[HSE06 hybrid DFT] hydrogen interstitial close to the amorphous HfO2/amorphous InGaZnO4 interface, amorphous InGaZnO4 layer, 5.8 Å away from interface 2, bonded to 1 oxygen atom(s) when the charge is +1 and 1 when it is -1 (remark: one site in one model; shallow levels aren't counted): thermodynamically stable charge state for all Fermi levels in the gap of amorphous InGaZnO4 = 1 e
[TASK] C_O with added F near the a-Al2O3/a-InGaZnO4 interface, 1.2 Å into the a-InGaZnO4 from interface 1 (remark: one site in one model; shallow levels aren't counted; a nearby site is lower; a lower state of another sort isn't counted; includes a wider rearrangement of the stack): thermodynamically stable charge state for all Fermi levels in the gap of amorphous InGaZnO4 = 3 e
[HSE06 hybrid DFT] O vacancy with added H near the amorphous SiO2/amorphous InGaZnO4 interface, 1.3 Å into the a-InGaZnO4 from interface 1 (remark: one site in one model; shallow levels aren't counted; the passivant doesn't stay bonded at the defect; includes a wider rearrangement of the stack): thermodynamically stable charge state for all Fermi levels in the gap of amorphous InGaZnO4 = 3 e